DFT results

[DD-PBE0 on HSE06 geometries] wurtzite GaN (P63mc), iron-beryllium pair (Fe_Ga–Be_i), charge +2, spin 5/2, about Cs symmetry, nucleus: Ga with 4 N at 1.94 to 1.96 Å, 3.19 Å from the atom with the most spin, mean of 2 alike (remark: the isotropic part lacks core polarization): isotropic ⁶⁹Ga hyperfine coupling a = 7.00 MHz, axial ⁶⁹Ga hyperfine coupling b (A∥ = a + 2b) = 1.18 MHz